Simulation summary

compound	theory	remark	migration barrier of the pair of substitutional Zn and a vacancy on Ru sites (along [1-210]) [eV]	migration barrier of the pair of substitutional Zn and a vacancy on Ru sites (along [10-1-1]) [eV]
Zn diffusion along the (10-12)[1-210] symmetric tilt grain boundary in hcp Ru	DFT (r2SCAN)	this method missed its lab check	2.18	2.54